{"compound": "rhombohedral Sr2Cu2Tl", "space_group": "R-3m", "system": "wavelength: 555, thickness: 10", "method": "PBEsol, for the best-conducting or the mean polarisation", "lowest plasmon energy (best-conducting or mean polarization) [eV]": 8.19}